{"compound": "Al3NbV2O12", "space_group": "C2/m", "method": "DFT-r2SCAN", "theoretical energy gap [eV]": 2.87}